Simulation summary

Task: estimate the HSE06 on r²SCAN geometries result for a Zn atom (bonded to 4 O; 2.55 Å from the defect) at an O vacancy holding one H (charge +1; as H on metal; the missing O was bonded to 3 Ga; nearest metals Ga at 1.6 Å, Ga at 2.1 Å, Ga at 2.7 Å, Ga at 2.8 Å and In at 3.3 Å) in melt-quenched amorphous InGaZnO<sub>4</sub> (quench rate 3 K/ps) (remark: such values missed their lab check; a learned potential made the glass; includes a lasting rearrangement of the glass).
Answer: ⁶⁷Zn quadrupole coupling constant (C_Q) -18.4 MHz